gallium arsenide, Se replacing As adjacent to a Ga monovacancy, charge 0, spin 1, about Cs symmetry, nucleus: As with 4 Ga at 2.45 to 2.47 Å, 4.06 Å from the atom with the most spin, mean of 2 alike
functional: r2SCAN on HSE06 geometries
remark: the ground state is unsure
quadrupole coupling eQVzz/h of ⁷⁵As: 9.91 MHz
net spin on the atom (in its Voronoi cell): 0.043 electrons